Calculated properties

Crystal, Symmetry, Theory, Theoretical band gap [eV]
C₁₈H₉BO₃, "C2/c, No. 15", r²SCAN+rVV10, 2.8
chromium difluoride (CrF₂), "P2₁/c, No. 14", GW (G₀W₀@r²SCAN), 4.2
Cs₂PbPuSe₄, "P2/m, No. 10", HSE06, 0.8
γ-BWO, -, GW (G₀W₀@r²SCAN), 3.7
Y₂Sc₄C₃Bi₃, "C2/c, No. 15", r²SCAN, 0.0
V₅(PO₄)₂(P₂O₇)₂, "P2₁/c, No. 14", r²SCAN+U, 0.0
PuVO₅, "C2/c, No. 15", HSE06, 2.4
Eu₂VO₄(SO₄), "I4̄m2, No. 119", HSE06, 0.3
ScHfGa₂, "P4/mmm, No. 123", r²SCAN, 0.0
ZnScInF₆, "P312, No. 149", HSE06, 4.9
Ba₂ZrNbO₆, "Fm3̄m, No. 225", r²SCAN, 0.0
CrV₃S₆, "P1̄, No. 2", HSE06, 1.1